DFT results

SevenNet-l3i5 (machine-learned potential) run on hexagonal Hg2SSe (P6_3mc) finished: bulk modulus K = 46 GPa
PBE run on Y2HfTiO7 (Cm), at 5 GPa (remark: doubtful) finished: directional harmonic mean hole mass ⟨1/mh*⟩⁻¹ = 3.224 m_e
PBEsol+D3(BJ) run on Zn2SbBr (R3m) (remark: doubtful: it includes the strain energy of another functional's geometry) finished: heat of formation = -0.15 eV/atom
MACE-MPA-0 (machine-learned potential) run on monoclinic NbWTiVO8 (Cm) finished: atomic volume = 13.6 Å^3/atom
rev-vdW-DF2 run on SrPbBr4 (P4/nmm) finished: heat of formation = -1.62 eV/atom
LDA run on monoclinic Cd3In2GeO8 (Cm) finished: atomic volume = 13.2 Å^3/atom
PBEsol run on monoclinic TaNb4C5 (C2/m) finished: shortest C–neighbor distance in the first coordination shell = 2.207 angstrom, distance from C to its farthest first-shell neighbor = 2.241 angstrom
PBEsol run on tetragonal FeCo2Ni (P4/mmm) finished: heat of formation = -0.02 eV/atom